{"formula": "Sc5Si2Te2", "sg": "Cmce", "xc": "PBEsol, quasi-harmonic to first order", "mean linear thermal expansion at 300 K by PBEsol [10⁻⁶/K]": 11.8, "mean linear thermal expansion from 300 to 1000 K by PBEsol [10⁻⁶/K]": 12.7, "mean Grüneisen parameter at 300 K by PBEsol": 1.50, "thermal pressure coefficient at 300 K by PBEsol [MPa/K]": 2.84}
{"formula": "Ba2Cr2O13Ti4", "sg": "C2/m", "xc": "r2SCAN+U", "volume [Å³/atom]": 12.6}
{"formula": "Co2CuGe2", "sg": "Pmma", "xc": "r2SCAN", "calculated band gap [eV]": 0.00}
{"formula": "B2CoFe4Si", "sg": "I4/mcm", "case": "(001) surface", "xc": "r2SCAN", "surface energy [J/m2]": 2.20}